We ran HSE06 on r²SCAN geometries on interstitially incorporated Rh in amorphous InGaZnO4 (charge state q = +2, arithmetic mean over cells) (remark: not checked against measurements; a learned potential made the glass; charge or spin leaves the guest in some cells; an electronic state is unsure; a lower path may be missing) and found that its migration barrier over 10 Å from the lowest-energy site is 2.96 eV.